DFT results

With r2SCAN, we obtain for Tc on the Hf site in baddeleyite-type HfO2 (net spin 2 μB at charge +1 and 3 μB at charge 0) (remark: the host also self-traps holes; from an extrapolated curve; such barriers missed their lab check, and real ones can be far lower) a classical hole capture barrier at charge 0 from the configuration coordinate diagram of 0.02 eV.
With HISS, we obtain for Ti on Si's site in β-Si3N4 (space group P63/m) (net spin 1 μB at charge -1 and 2 μB at charge -2) (remark: such barriers missed their lab check, and real ones can be far lower) a classical barrier for electron capture at charge state -1 (configuration-coordinate diagram) of 0.00 eV and a ΔEb for e⁻ capture (Marcus), initial charge state -1 of 0.00 eV.